Formula & Space group & System & Theory & Calculated band gap [eV] & expt. \\
\hline
In2TlNaCl4 & P2/m, #10 & - & GW (G0W0 from HSE06) & 2.86 & - \\
NiIrGeSi & Pmn21, #31 & - & HSE06 & 0.00 & - \\
CaO2 & Pna21, #33 & - & BEEF-vdW & 3.77 & - \\
In3NAs2 & P3m1 & +2% biaxial strain in the (10-10) plane, other dimensions held & HSE06 & 0.00 & - \\
Ti2WTaC4 & Pmm2, #25 & - & HSE12s+SOC & 0.00 & - \\
Al6AsN5 & P31m, #157 & - & HSE06 & 3.97 & - \\
AlGa2Sr4 & R-3m, #166 & - & BEEF-vdW & 0.00 & - \\
SiSe2 & Ibam & at 4 GPa & revPBE0 & 2.98 & SiSe2 (phase not stated) at ambient pressure: band gap 2.4 eV \\